Computed values

crystal  symmetry  system  functional  computed band gap [eV]
Au3Pd  No. 59  -  PBE  0.00
H2ZnO2  -  sheet  PBE  2.25
OPbS  No. 129  -  PBE  0.00
Al3O6Ti  No. 146  -  PBEsol  0.00